DFT results

## an O vacancy near the interface of amorphous Al2O3 on bixbyite In2O3(001), 1.1 Å into the amorphous Al2O3 from interface 2, at a site bonded to 3 Al + 1 In
HISS results
remark: one site in one model; one charge is only metastable; a nearby site is lower; a lower state of another sort isn't counted; not converged with the cell's size; a charge may be bound only by the small cell; a lower structure may be missing; the same calculation in HSE06 missed its lab check
transition level above valence band of bixbyite In2O3 (+2/+1): 5.17 eV